cubic Ti₃TaC₄ (Pm3̄m) was studied in r²SCAN, where its formation energy equals -0.96 eV atom⁻¹. Within HSE06, tetragonal AgCuZnSiSe₄ (I4̄) is found to have a formation energy of -0.54 eV atom⁻¹. Sc2Ru3RhAl4 (P4/mmm) was studied in r²SCAN, where its formation energy equals -0.80 eV atom⁻¹. Within r²SCAN, orthorhombic Ti₆SiN₄ (Cmcm) is found to have a formation energy of -1.62 eV atom⁻¹. monoclinic PdO₂ (C2/m) was studied in r²SCAN, where its formation energy equals -0.43 eV atom⁻¹. In2HfTe4 (P-3m1) was studied in r2SCAN+rVV10, where its formation energy equals -0.64 eV atom⁻¹. Heusler Ni₂HfGa was studied in r²SCAN, where its formation energy equals -0.55 eV atom⁻¹. Within r²SCAN, ReAu5Bi3Sb9 (P-3) is found to have a formation energy of 0.01 eV atom⁻¹. tetragonal Li₂FeAlO₄ (I4̄) was studied in r2SCAN+U, where its formation energy equals -2.44 eV atom⁻¹. Within r²SCAN, orthorhombic Na₃GaSiO₅ (Pna2₁) is found to have a formation energy of -2.35 eV atom⁻¹. rhombohedral NaBa₃NbO₆ (R3̄c) was studied in r²SCAN, where its formation energy equals -2.92 eV atom⁻¹. Within r²SCAN, orthorhombic VMoC (Pnma) is found to have a formation energy of -0.39 eV atom⁻¹. cubic NaFe₇Co₁₆Sn₇P (F4̄3m) was studied in r²SCAN, where its formation energy equals -0.05 eV atom⁻¹. Within r²SCAN, orthorhombic Nb₆Ga₅Ge₂Si₅ (Pmma) is found to have a formation energy of -0.44 eV atom⁻¹. orthorhombic HfTi₂N₃ (Cmmm) was studied in r²SCAN, where its formation energy equals -1.90 eV atom⁻¹. Zn7In2As2Se7 (F222) was studied in r²SCAN, where its formation energy equals -0.72 eV atom⁻¹. NaBiSiO5 (C2/c) was studied in r²SCAN, where its formation energy equals -1.92 eV atom⁻¹. Within r2SCAN+rVV10, LuMg2InO2(PO4)2 (P21/c) is found to have a formation energy of -2.82 eV atom⁻¹. tetragonal Li₂Ni₅H₃ (I4/mmm) was studied in r²SCAN, where its formation energy equals -0.09 eV atom⁻¹. Within r²SCAN, rhombohedral Pt₈PTe₇ (R3m) is found to have a formation energy of -0.37 eV atom⁻¹. ThN2 (C2/c) was studied in r²SCAN, where its formation energy equals -1.29 eV atom⁻¹. orthorhombic NiV₂O₆ (Pbcn) was studied in HSEsol, where its formation energy equals -2.23 eV atom⁻¹. Within r2SCAN+rVV10, monoclinic Rh₂SnTe (P2₁/m) is found to have a formation energy of -0.45 eV atom⁻¹. Within r2SCAN+rVV10, hexagonal TaNF₂ (P6̄m2) is found to have a formation energy of -2.46 eV atom⁻¹.